First-principles data

Crystal  System  Theory  Remark  Result
CH₃CH* dissociation to CH₂CH* and H* on NiSi(010) with mixed Ni/Si termination (indexed with b < a < c)  -  optB88-vdW//rev-vdW-DF2  the same calculation in rev-vdW-DF2 missed its lab check; the barrier may be too low, as DFT didn't follow the whole path  forward activation barrier from the adsorbed reactant 1.20 eV
CH₃CH₂CH₂_ads → CH₃CHCH₂_ads + H_ads on aluminum-terminated Al₃Ta(110)  -  optB88-vdW//rev-vdW-DF2  the same calculation in rev-vdW-DF2 missed its lab check  forward activation barrier from the adsorbed reactant 1.08 eV
reaction O2* → 2 O* on Ir(111) precovered with 1.9 (MeCp) per nm²  surface cell area 1.61 nm²  optB88-vdW//rev-vdW-DF2  the same calculation in rev-vdW-DF2 missed its lab check on clean surfaces' barriers  forward activation barrier from the adsorbed reactant 0.06 eV; reverse Ea relative to isolated adsorbed products 2.32 eV
BH₂F(ads) → BH₂(ads) + F(ads) on the Mo(321) surface  -  RPBE//rev-vdW-DF2  -  forward activation barrier from the adsorbed reactant 0.33 eV; ETS relative to the gas-phase reactant -1.06 eV
dissociation of adsorbed SiIOCH₃ into adsorbed CH₃O and SiI on the Si-terminated TaSi₂(10-12) surface  -  rev-vdW-DF2  this method missed its lab check; a pose with a barely broken bond is lower  forward activation barrier from the adsorbed reactant 0.03 eV
the reaction CH3C(CH)O* → CH3C(C)O* + H* on Ni(111)  -  r²SCAN+rVV10//rev-vdW-DF2  the same calculation in rev-vdW-DF2 missed its lab check  forward activation barrier from the adsorbed reactant 0.72 eV
the reaction CH3CC* → CH3C* + C* on Ru/Si-terminated CsCl-type RuSi(110)  -  RPBE//rev-vdW-DF2  a much lower path may exist  forward activation barrier from the adsorbed reactant 1.84 eV
splitting of surface-bound AlH(acac) into AlH and acac adsorbates on the IrAl(110) surface terminated by aluminum and iridium  acac: acetylacetonate  rev-vdW-DF2  this method missed its lab check; a bond is so stretched that an adsorbate may be little more than its pieces; the saddle has no imaginary mode on a rigid slab; the surface itself rearranges; the barrier may be far too high, as the path may not begin at the reactant's lowest pose  forward activation barrier from the adsorbed reactant 1.96 eV
H atom transfer from adsorbed SiH₂Br to the Si-terminated C54-TiSi₂(111) surface, leaving SiHBr*  -  RPBE//rev-vdW-DF2  -  forward activation barrier from the adsorbed reactant 0.19 eV
the reaction Ti(CH3CH(CH3)O)2(NH)* → Ti(CH3CH(CH3)O)2N* + H* on N/Ti-terminated TiN(100)  -  RPBE//rev-vdW-DF2  -  forward activation barrier from the adsorbed reactant 1.38 eV
reaction AlCpCl2* → AlCl2* + (Cp)* on Al/Rh-terminated RhAl(110)  -  optB88-vdW//rev-vdW-DF2  the same calculation in rev-vdW-DF2 missed its lab check  forward activation barrier from the adsorbed reactant 0.24 eV; ETS relative to the gas-phase reactant -2.30 eV
the reaction NO* → N* + O* on Mo/Si-terminated tetragonal MoSi2(110)  -  rev-vdW-DF2  this method missed its lab check  forward activation barrier from the adsorbed reactant 0.02 eV
the reaction SiF2I2* → SiF2I* + I* on Si-terminated Mo3Si(110)  -  RPBE//rev-vdW-DF2  the barrier may be too low, as DFT didn't follow the whole path  forward activation barrier from the adsorbed reactant 0.02 eV; ETS relative to the gas-phase reactant -0.49 eV
reaction Al(dmap)I* → AlI* + dmap* on Al/Ni-terminated NiAl(110)  dmap: 1-dimethylamino-2-propoxide  optB88-vdW//rev-vdW-DF2  the same calculation in rev-vdW-DF2 missed its lab check  forward activation barrier from the adsorbed reactant 1.67 eV
surface reaction CC(C)NH₂_ads → CCNH₂_ads + C_ads over Co(0001)  -  optB88-vdW//rev-vdW-DF2  the same calculation in rev-vdW-DF2 missed its lab check  forward activation barrier from the adsorbed reactant 1.13 eV
the reaction Si2H6* → 2 SiH3* on Rh(111) precovered with 9.9 Si per nm²  1.01 nm² cell  optB88-vdW//rev-vdW-DF2  the same calculation in rev-vdW-DF2 missed its lab check on clean surfaces' barriers  forward activation barrier from the adsorbed reactant 0.64 eV; reverse Ea relative to isolated adsorbed products 1.88 eV; ETS relative to the gas-phase reactant 0.18 eV